First-principles data

Sr2CaRuO6 in I4/m by r2SCAN (remark: without LO-TO splitting) => top zone-centre optical mode 753 cm^-1
MgHf3N in Pm-3m by r2SCAN => formation energy -0.70 eV per atom